{"compound": "θ-TaN(0001) bearing a full NH overlayer in the N sites of the following layer", "system": "reaction N-H* + SiMe3(NMe2) → N-SiMe3* + HNMe2 (SiMe3(NMe2) = (dimethylamino)trimethylsilane), 0.89 nm² cell", "method": "r²SCAN+rVV10", "remark": "a structure isn't fully relaxed", "newly formed Si-N bond length in the product [Å]": 1.73}
{"compound": "H-covered Si0.5Ge0.5(100)-(2×1) in which both atoms of every dimer carry one H each", "system": "reaction Si-H* + Hf(NEtMe)4 → Si-NEtMe* + HfH(NEtMe)3 (Hf(NEtMe)4 = tetrakis(ethylmethylamido)hafnium), 1.22 nm² cell", "method": "r²SCAN+rVV10", "remark": "one random arrangement of the alloy", "newly formed Si-N bond length in the product [Å]": 1.72}